Calculated properties

| Formula | Symmetry | Case | Theory | Remark | Result |
|---|---|---|---|---|---|
| monoclinic ZrO₂ | - | Ti substitutional on Zr next to a C substitutional on O (TiZr–CO), charge -1, spin 1/2, on the O site with 4 Zr at a mean 2.21 Å, about C1 symmetry, nucleus: O with 1 Ti at 2.02 Å and 2 Zr at 2.06 to 2.13 Å, 2.74 Å from the atom with the most spin | PBEsol on HSE06 geometries | this charge is never the stable one | isotropic ¹⁷O hyperfine constant A_iso -5.94 MHz; electron–nuclear dipolar coupling constant T for ¹⁷O (A∥ = A_iso + 2T) -2.58 MHz; CQ(¹⁷O) -1.04 MHz; spin-up minus spin-down electron count in the atom's Voronoi cell 0.016 electrons |
| interstitial F in amorphous In-Zn-O with an In/Zn atomic ratio of 1/2 | - | average over sites | HISS | a learned potential made the glass; not checked against measurements; a lower hop is often missed; one hop doesn't show how mobile it is | minimum single-hop activation energy for F migration, q = -1 1.00 eV |
| the reaction AlH(CH3)* → AlH* + CH3* on Al-terminated NiAl(100) | - | - | rev-vdW-DF2 | this method puts whole depositions too far uphill | surface reaction energy ΔE, each adsorbate in its own cell -0.22 eV |
| acac adsorbed on Al-terminated RuAl(100) precovered with 7.4 Al per nm² | - | 1.61 nm² cell, acac: acetylacetonate | r2SCAN+rVV10//rev-vdW-DF2 | the same calculation in rev-vdW-DF2 missed its lab check on clean surfaces | formation energy w.r.t. CH₄(g) + H₂O(g) + H₂(g) 2.89 eV |
| AlCl3 adsorbed on Al/Cu-terminated θ-CuAl2(101) | - | - | RPBE//rev-vdW-DF2 | the same calculation in rev-vdW-DF2 missed its lab check on binding energies | adsorption free energy in the harmonic approximation at 200 °C and 10 Pa 0.43 eV; adsorption free energy in the harmonic approximation at 300 °C and 10 Pa 0.67 eV; adsorption free energy in the harmonic approximation at 400 °C and 10 Pa 0.91 eV |
| nitrogen substituting for oxygen in amorphous indium gallium zinc oxide (In:Ga:Zn = 1:1:4) | - | threefold O site in the pristine host, with Ga at 1.83 Å, Zn at 1.98 Å and In at 2.05 Å | DD-PBE0 | a learned potential made the glass; not checked against measurements, and a related check on crystals missed; a single hole may be bound too weakly; one site in one model; includes a lasting rearrangement of the glass | (+/0) defect level below the bottom of the conduction band 0.56 eV; (+/0) defect level above the top of the valence band 2.61 eV |
| wurtzite GaN | P63mc | Mg on Ga's site next to Mn on Ga's site, in its lowest form at each charge | HSE06 hybrid DFT | not checked against measurements | formation energy relative to the unstrained crystal at -1.5% hydrostatic volume strain, defect charge 0 38 meV; formation energy relative to the unstrained crystal at +1.5% hydrostatic volume strain, defect charge 0 -41 meV; formation energy at -2% (001) biaxial strain relative to the unstrained crystal, q = 0 160 meV; formation energy at +2% (001) biaxial strain relative to the unstrained crystal, q = 0 -203 meV; strain-induced shift in formation energy for the lowest-energy defect orientation, uniaxial stress along [100], -1% strain, q = 0 -1 meV; strain-induced shift in formation energy for the lowest-energy defect orientation, uniaxial stress along [100], +1% strain, q = 0 -71 meV |
| B interstitial in a-Ta₃₉Al₁₄N₄₇ | - | initially placed in the largest voids and relaxed, averaged over sites | r2SCAN meta-GGA | not checked against measurements; a learned potential made the glass | heat of solution relative to bulk B 0.85 eV |
| parallel bilayer of H-WTe2 on PtS2 with its upper layer shifted 5/6 of the cell's long diagonal from AbC CaC stacking | - | sites lettered from the bottom, anions in capitals, strained to a common lattice, AbC AbA is at 1/3 | r2SCAN+rVV10 | not checked against measurements | energy relative to AbC AbA stacking 42.41 meV per unit cell; interlayer distance between facing atomic planes 3.656 Å; electrostatic potential offset between vacuum plateaus (top minus bottom) 196.7 mV |
| Mg interstitial in a-Ta₃N₅ | - | q = +2, average of the lowest-energy sites of the cells | r2SCAN meta-GGA | a learned potential made the glass | QTAIM charge of Mg 1.73 e; total magnetization 0.0 Bohr magnetons |
| clean (111) surface of Cu | - | reaction NH3 → NH2* + H* (dissociative adsorption), 0.88 nm² slab cell | rev-vdW-DF2//r2SCAN+rVV10 | not checked against measurements | adsorption energy prior to reaction, negative for binding -0.66 eV; product energy referenced to the separated reactants 0.08 eV; reaction energy for the lowest-energy site found, from separated reactants to product -0.07 eV |
| Ru(cyclo[CH2CHCHCHCHCH]) adsorbed on Ru(0001) precovered with 3.9 CO per nm² | - | 1.02 nm² cell | r2SCAN+rVV10//rev-vdW-DF2 | the same calculation in rev-vdW-DF2 missed its lab check on clean surfaces | formation energy (reference species: Ru(s), CH₄(g), H₂(g)) 6.44 eV |
| single Ag atom adsorbed at an A-type, square-microfaceted step of Ni(111) | - | - | transition-state theory on r2SCAN+rVV10 with RPBE's prefactor | this method missed its lab check on barriers; only a scale, as the barrier is under 3 kT | k_terrace per path for hopping (T = 25 °C) 1.1e+11 s⁻¹; k_terrace per path for hopping (T = 100 °C) 1.7e+11 s⁻¹; k_terrace per path for hopping (T = 250 °C) 2.9e+11 s⁻¹; k_terrace per path for hopping (T = 400 °C) 3.8e+11 s⁻¹ |
| hydroxylated hexagonal La₂O₃(0001) with 10.0 × 10¹⁴ OH per cm² | - | band of the antisymmetric La-O stretch of O bonded to three La and Si (mixed with the skeletal bend at Si bonded to three C and O; skeletal bend at La bonded to six O; one mode per cell) at the reacting site after the step O-H* + SiMe3(NMe2) → O-SiMe3* + HNMe2, lateral cell size 1.2 nm² | DFT (PBEsol) | such values missed their lab check in r2SCAN+rVV10; one of several forms of this termination; the product may have lower forms; less sure, as it couples to atoms that were held | harmonic normal-mode frequency 303 cm⁻¹ |
| amorphous gallium-zinc oxide (1:2 Ga:Zn) | - | O atom (bonded to 1 Ga and 2 Zn; 2.96 Å from the defect) at interstitial H (charge -1; as H on metal; nearest metals Zn at 1.6 Å, Zn at 1.7 Å, Zn at 2.3 Å, Zn at 2.5 Å and Ga at 2.9 Å) | r2SCAN meta-GGA | not checked against measurements; a learned potential made the glass; usually not the lowest form at this charge; without the cell's charged background, about 0.2 eV higher per unit of positive charge; with the core hole its sign may differ | O 1s XPS binding energy shift (initial-state approximation) referenced to the mean of all O sites in the defect-free film -0.52 eV; initial-state O 1s core-level binding energy shift relative to the same atom in the defect-free structure -0.14 eV |
| bilayer of H-WSeTe (Se-W-Te from the bottom) in AbA BcB stacking | - | stacking listed bottom to top, anions in uppercase | HSE06 on r2SCAN+rVV10 geometries | not checked against measurements | VB edge position at K relative to E_vac on the upper side -4.273 eV; layer-resolved VBM weight (layer 1, numbered bottom to top) 100 %; layer-resolved VBM weight (layer 2, numbered bottom to top) 0.00 %; conduction band edge at K with respect to the vacuum level above the slab -3.109 eV; layer 1 character of the conduction-band minimum (bottom layer = 1) 0.00 %; layer 2 character of the conduction-band minimum (bottom layer = 1) 100 % |
| amorphous Ga-Zn oxide (Ga:Zn = 5:1) | - | O atom (bonded to 2 Ga and 1 Zn; 3.68 Å from the defect) at interstitial H (charge +1; as a hydroxyl; nearest metals Ga at 2.4 Å, Ga at 2.4 Å, Ga at 2.4 Å, Ga at 2.5 Å and Ga at 2.9 Å) | r2SCAN meta-GGA | not checked against measurements; a learned potential made the glass; without the cell's charged background, about 0.2 eV higher per unit of positive charge; with the core hole its sign may differ | O 1s XPS binding energy shift (initial-state approximation) referenced to the mean of all O sites in the defect-free film -0.11 eV; initial-state O 1s core-level binding energy shift relative to the same atom in the defect-free structure 0.14 eV |
| zinc-blende InP | F4̄3m | Re substitutional on In (ReIn), ground-state configuration in each charge state | r2SCAN meta-GGA | - | defect relaxation volume for q = 0 -14.5 Å³; strain derivative of the formation energy in charge state 0 under tensile biaxial strain in the (001) plane 56 meV/%; slope of defect formation energy vs. axial tensile strain, uniaxial stress in the [110] direction, q = 0 28 meV/% |
| substitutional germanium (Ge_Hf) near the interface in an amorphous HfO₂-on-SiO₂ stack, both layers amorphous | - | z = 0.1 Å into a-HfO₂ (z = 0 at interface 2), bonding neighbors: 7 O | HSE06 hybrid DFT | one site in one model; the glass itself may hold the carrier; includes a wider rearrangement of the stack; involves a charge at which the stack's own anions bond to each other; this method missed its lab check | ε(+2/0) − E_VBM, a-HfO₂ 0.93 eV; EC − Et (+2/0, a-HfO₂) 4.62 eV; ε(+2/0) − E_VBM, a-SiO₂ 1.40 eV; EC − Et (+2/0, a-SiO₂) 6.08 eV |
| two parallel MoSi₂N₄ layers sliding from AbBcBbA BcCaCcB to AbBcBbA CaAbAaC registry | - | out-of-plane pressure of 1 GPa, stacking labeled bottom to top, anions in uppercase | DFT-LDA | not checked against measurements | line energy of a shear domain wall in the Frenkel-Kontorova model 1.700 eV/nm; tensile domain wall energy (Frenkel-Kontorova model) 2.877 eV/nm; tensile domain-wall width w from the Frenkel-Kontorova (FK) model 11.11 nm |
| alpha-Al2O3 | R-3c | interstitial Ir, charge +2, spin 1/2, about Ci symmetry, nucleus: Al with 6 O at 1.81 to 1.99 Å, 3.75 Å from the atom with the most spin, mean of 2 alike | r2SCAN on HSE06 geometries | - | ²⁷Al nuclear quadrupole coupling constant (NQCC) -4.73 MHz; spin-up minus spin-down electron count in the atom's Voronoi cell 0.004 electrons |
| amorphous SiO₂ surface model (OH coverage = 4.1 nm⁻²) | - | band of the N-C stretch of CH2 bonded to C and N (mixed with the rock of CH3 bonded to C; C-C stretch of CH3 bonded to C; the lower in wavenumber of 2 such; one mode per cell) at the reacting site before the step (O)2Hf(NEtMe)2* + H2O → (O)2Hf(NEtMe)(OH)* + HNEtMe (earlier: Hf(NEtMe)4 binds at O-H and loses NEtMe as HNEtMe, then the grafted group loses NEtMe as HNEtMe to another O-H), lateral cell size 1.5 nm² | r2SCAN+rVV10 | one small patch, and a learned potential made the glass | mean length of the bonds involved in the stretch 1.456 Å; Cartesian interatomic force constant along the bond 18.8 eV/Å²; contrib. of named motion to band 26 % |
| elementary step Ta(CH₃)₃Cl₂* → Ta(CH₂)(CH₃)₂Cl₂* + H* on the Al termination of Al₃Ta(110) at 17.9 nm⁻² Ta precoverage | - | simulation cell of 1.4 nm² in the surface plane | rev-vdW-DF2 | this method missed its lab check on clean surfaces' barriers; it binds differently on the clean surface | ΔETS relative to the clean surface (gas-phase reference for both) -5.27 eV |
| reaction Rh(cod)(Cp)* + O* → Rh(Cp)* + cyclo[CH(O)CH2CH2CHCHCH2CH2CH]* on Rh(111) precovered with 5.1 O per nm² | - | 1.57 nm² cell, cod: 1,5-cyclooctadiene | optB88-vdW//rev-vdW-DF2 | the same calculation in rev-vdW-DF2 missed its lab check on clean surfaces' barriers; the barrier may be too high, as the path starts above the reactants' lowest state; the clean surface's value is doubtful; only an estimate, as no saddle converged; the clean surface's cell may differ in width | ΔETS relative to the clean surface (gas-phase reference for both) 2.31 eV |
| uncovered TiN(100) substrate | - | one impact of a neutral 25 eV H atom, θ = 0°, impact parameters 1.08 Å to the topmost N and 1.12 Å to Ti 0.2 Å below the top, T = 0 K, depth z positive into the slab from the highest host atom, z < 0 above it | r2SCAN molecular dynamics | the total energy wasn't well conserved; one trajectory, not a mean; leaves out the loss to the electrons, which may be larger | net potential-energy increase ΔEp after 0.1 fs -0.49 eV; net potential-energy increase ΔEp after 1 fs -0.84 eV; net potential-energy increase ΔEp after 1.9 fs -0.90 eV; net potential-energy increase ΔEp after 2.8 fs 0.42 eV; net potential-energy increase ΔEp after 3.8 fs 4.01 eV; net potential-energy increase ΔEp after 4.8 fs 2.01 eV |
| amorphous oxide with a metal composition of In:Ga:Zn = 1:2:1 | - | O atom (neighbours Ga at 1.80 Å (which has 4 O), Ga at 1.85 Å (4 O), Zn at 2.11 Å (4 O); 2.68 Å from the defect) at an O vacancy holding one H (charge -1; as H on metal; the missing O was bonded to 2 Ga and 1 Zn; nearest metals Ga at 1.4 Å, Ga at 2.1 Å, Zn at 2.6 Å, Ga at 2.9 Å and Ga at 3.1 Å) | LAK ΔSCF on r2SCAN geometries | not checked against measurements; a learned potential made the glass; it may ionize in a larger cell; metals trap two of the electrons, and in HSE06 such forms are almost never as stable as charge +1; without the cell's charged background, about 0.2 eV higher per unit of positive charge | O 1s BE shift vs. mean O BE of the defect-free film -0.37 eV |
| the reaction IrH(PF3)4* → Ir(PF3)4* + H* on Ir(111) precovered with 5.6 CO per nm² | - | 1.61 nm² cell | r2SCAN+rVV10//rev-vdW-DF2 | the same calculation in rev-vdW-DF2 missed its lab check on clean surfaces' barriers; the barrier may be too high, as the path starts above the reactants' lowest state | TS energy vs. gas-phase reactant -0.01 eV |
| interstitial O in amorphous Ga-Zn oxide (Ga:Zn = 1:1) | - | at a site where it rests at charge 0 as a peroxide ion, with O bonded to Ga at 1.93 Å, Zn at 2.02 Å, and O bonded to Zn at 1.96 Å, Zn at 1.96 Å | HISS | a learned potential made the glass; not checked against measurements, and a related check on crystals missed; a single hole may be bound too weakly; one site in one model; may include the glass's own relaxation | U_eff -0.57 eV |
| N diffusion along the coincidence interface of Cu(111) with N-terminated TiN(111) | - | lattices matched 4:3 by surface cells, in-plane rotation 30°, TiN lattice strained to fit by -2.4% and -2.4% | RPBE | the same calculation in r2SCAN missed its lab check; an idealized interface | activation energy for diffusion along [1̄01] (including any defect formation energy) 0.82 eV; activation energy for diffusion along [12̄1] (including any defect formation energy) 0.82 eV; activation energy difference relative to bulk diffusion, along the easiest direction -0.04 eV; difference between grain-boundary and bulk activation energies plus segregation energy (lowest-barrier direction) -0.15 eV |
| the gas-phase reaction Rh(Me-amd)3 → Rh(Me-amd)2 + Me-amd | - | Me-amd: N,N'-dimethylacetamidinato | a collision-limit estimate on ωB97M-V//PBE0-D3(BJ) | not checked against measurements | log10 k∞ (s⁻¹), upper bound, 300 °C -0.8; log10 k∞ (s⁻¹), upper bound, 400 °C 2.4 |
| SiHCl₃ surface species on the silicon termination of C54-TiSi₂(111) with N(CH₃)₂ preadsorbed at an areal density of 3.7 nm⁻² | - | simulation cell of 1.36 nm² in the surface plane | rev-vdW-DF2 | this method missed its lab check on clean surfaces | E_ads (negative if bound) -0.39 eV |
| reaction Al(Me-amd)Cl* → Al(Me-amd)* + Cl* on Al-terminated Ni2Al3(10-11) | - | Me-amd: N,N'-dimethylacetamidinate | r2SCAN+rVV10//rev-vdW-DF2 | this method puts whole depositions too far uphill | surface reaction energy ΔE, each adsorbate in its own cell 0.23 eV |